Simulation summary

Mg2Cd3S3Te2 in R3m, (11-20) surface, 4.3 Å film; r²SCAN; electron affinity: 3.30 eV
tetragonal CoIr2Mo(100) slab in I4/mmm, 7.6 Å thick film; r²SCAN; net magnetic moment: 0.49 μB/atom